DFT results

At the TPSS level, RaN2 (C2/c) (-0.75% biaxial strain in the (010) plane) shows a calculated energy gap of 0.00 eV.
At the PBEsol level, α-germanium monotelluride (R3m) (applied [1-100]–[11-20] shear of +4.5%) shows a strain energy Es of 7.176 meV per atom and a τ_shear of 1.942 GPa.
At the WC level, VLuPO (Pmma) (in the unit cell of LuVAsO) shows a maximum spin magnetic moment on a single atom of 2.349 Bohr magnetons.
At the MS-B86bl level, intermetallic ZrZnInAl (Pmmm) shows a formation enthalpy of -0.40 eV/atom.
At the CHGNet 0.3.0 (machine-learned potential) level, Cu3AsS2Se2 (Fmm2) (+1.6% biaxial strain parallel to (100)) shows a strain energy Es of 1.008 meV per atom and an average in-plane normal stress (+ tensile, − compressive) of 0.429 GPa.
At the PBEsol level, CaMgAg2Au3 (C2) (remark: doubtful) shows a density of states within about 0.2 eV of the Fermi energy of 0.351 states/eV per atom.
According to PET-MAD-S 1.6 (machine-learned potential), intermetallic Ta8Pt (I4/mmm) has an average volume per atom of 17.6 Å^3/atom.
According to PBEsol, the iron silver fluoride FeAg3F7 (Cmmm) has an average volume per atom of 14.0 Å^3/atom.
At the HSE06+D3 level, the lithium calcium chloride LiCaCl3 (Cmc21) (applied [001]–[010] shear of +3.38%) shows a mean NN distance of 2.456 Å, a shortest Cl nearest-neighbour distance of 2.340 Å and a d_max from Cl to its first coordination shell of 2.770 Å.
At the LDA level, NiGeS3 (P-31m) shows a maximum spin magnetic moment on a single atom of 0.000 Bohr magnetons.
According to PBEsol, Al3B2Sb5 (I-4m2) has a formation enthalpy of 0.23 eV/atom.
At the PBEsol level, ReSTe (F-43m) (+3% [110] uniaxial strain, lateral dimensions fixed) shows a strain energy Es of 7.615 meV per atom and a uniaxial stress (tension positive) of 3.713 GPa.
At the LDA level, the gold silver phosphide Au5AgP (P4/mmm) shows an optical reflectivity at a wavelength of 589 nm of 65.42 %, a refractive index at 589 nm of 1.843, a k at 589 nm of 3.639, a refractive index at 193 nm of 1.454 and a k at 193 nm of 1.659.
According to r2SCAN, Cs4MgAs2 (R-3m) has a harmonic average of the effective mass of holes over crystal directions of 1.618 m0.
According to PET-OMat-S (machine-learned potential), intermetallic LaAu4Sn (F-43m) has a polycrystalline shear modulus in the Voigt-Reuss-Hill approximation of 5.24 GPa, a Young's modulus (Voigt–Reuss–Hill average) of 15.43 GPa, an elastic stiffness constant C11 of 95.64 GPa, an elastic stiffness constant C12 of 93.06 GPa, an elastic stiffness constant C44 of 11.98 GPa and a νH of 0.473.
According to HSE06, the barium silver oxide BaAg2O2 (I41/amd) has a calculated energy gap of 3.08 eV.
At the HSE06 level, the magnesium zinc bismuth selenide MgZnBi4Se8 (R3m) (in the unit cell of MgZnIn4Se8) shows a calculated smallest direct gap of 0.827 eV.
At the r2SCAN level, intermetallic TiW2CuCo8 (P3m1) shows a calculated energy gap of 0.00 eV.
At the r2SCAN level, intermetallic MnPd2Al4 (R-3m) (↑↓↑↓ spin stacking of (10-11) planes) shows a calculated energy gap of 0.00 eV.
At the LDA level, Rb2MoF6 (P-3m1) shows a net magnetization of 0.22 μB per atom.
At the MACE-MPA-0 (machine-learned potential) level, intermetallic NiCuAl (Imma) shows a formation enthalpy of -0.17 eV/atom.
According to LDA, Sc3LaAs4S4 (Pm) (remark: doubtful: it includes the strain energy of another functional's geometry) has a formation enthalpy of -1.45 eV/atom.
At the r2SCAN+D3(BJ) level, C6H6S6 (P21/c) shows a CBM effective mass of 1.50 m0.
According to PBEsol, SnSi5Ge6 (C222) has a CBM effective mass of 0.27 m0.